Calculated properties

| Crystal | System | Method | Remark | Lower limit of log10 of the uptake rate on Ru(0001) over that on SiOCH (250 °C) | Lower limit of log10 of the uptake rate on Ru(0001) over that on SiOCH (350 °C) | Upper limit of log10 of the uptake rate on Ru(0001) over that on SiOCH (250 °C) | Upper limit of log10 of the uptake rate on Ru(0001) over that on SiOCH (350 °C) |
|---|---|---|---|---|---|---|---|
| Ru(0001) (bare) versus SiOCH, represented by methylated amorphous SiO2 with 2.8 Si–CH3 and 1.4 OH per nm² | initial uptake of tricarbonyl(trimethylenemethane)ruthenium after the inhibitor (dimethylamino)trimethylsilane (100 Pa; a layer with a one-molecule gap in each cell wherever it stays, which leaves SiOCH with none), P_prec = 10 Pa | transition-state theory on optB88-vdW//r2SCAN+rVV10 (no better than guessing on published processes) | r2SCAN+rVV10 missed its lab check on sticking probabilities; first steps on ideal surfaces, not a film's selectivity; one patch of a glass that a learned potential made; the limits are for a further step that takes 1 s or no time; the slab may have a lower form; this approach missed its lab check on selectivity; uptake on Ru(0001) may be too high; uptake on SiOCH may be too low | 7.5 | 7.0 | 9.1 | 10.5 |